Crystal  Case  Theory  Remark  Frozen-fragment dissociation energy for loss of neutral SiF [eV]
Cl-capped Si(111) (one Cl per first-layer Si) functionalized with 7.8 F per nm² by displacement of Cl  recoil ejection of SiF from the surface, whole SiF group kicked along the outward surface normal, 3 Si–Si bonds to the surface, group's Si atom 1.61 Å below the topmost atom, 1.15 nm² cell, 0 K  r2SCAN+rVV10 on r2SCAN geometries  the same calculation in r2SCAN missed its lab check on differences between elements' cohesive energies  6.26